Calculated properties

Within r2SCAN, Rh2Bi3 in P63/mmc is found to have an incompressibility of 105 GPa.

Within r2SCAN, Ca26NiO27 in Fm-3m is found to have a theoretical band gap Eg of 2.97 eV.

Within r2SCAN+rVV10, Ba3Bi5 in Fdd2 is found to have a particle elongation (Gibbs–Wulff construction) of 1.05, a Wulff shape flatness of 1.11, a proportion of the equilibrium particle surface occupied by the dominant facet type of 28 %, a Wulff-averaged surface energy of 0.52 J m⁻², a 5 nm particle formation energy of -0.742 eV per atom and a sphericity of the equilibrium crystal shape of 0.95.

Within r2SCAN, Zn17CoW18N36 in P-3m1 is found to have an E_f of -0.40 eV per atom.

Be16PbGe8Si7P32 in I-4 was studied in r2SCANh, where its theoretical band gap Eg equals 1.60 eV.

A (100)-oriented surface of RuGa15Bi8P8 in P1 was studied in r2SCAN, where its workfunction equals 4.15 eV.

Within r2SCAN, a (021)-oriented surface of Hf2ZrO in Cc (remark: on the Hf2ZrO side of (021), next to Hf and Zr) is found to have a r²SCAN barrier height ΔE‡ for dissociating adsorbed N2 of 0.61 eV, a dissociative chemisorption energy of N2 with fragments on neighbouring sites at the r²SCAN level of -7.86 eV and a r2SCAN TS energy for N2 dissociation relative to the gas-phase molecule and clean surface of -3.454 eV.

Y3In2Ga3O12 in Ia-3d was studied in HSE06 (on a learned potential's structures, which DFT didn't relax again where its forces were small, with any size correction from that potential's own relaxations, and in HSE06's lattice), where its HSE06 hydrogen interstitial migration energy for three-dimensional diffusion equals 0.682 eV.

Within BEEF-vdW, on RPBE's structures, a (010)-oriented surface of Sr3Cu2Ge3 in Cmcm is found to have a H adsorption energy (BEEF-vdW) of -0.33 eV.

CdNi7Ge12O32 in Cm was studied in r2SCAN+U, where its theoretical band gap Eg equals 2.93 eV.

FePd2Cu in P4/mmm was studied in r2SCAN, where its shear modulus μ equals 55 GPa and its tensile modulus equals 148 GPa.

Within r2SCANh, AgAuTeS3 in P21/m is found to have a net magnetization of 0.00 μ_B/atom.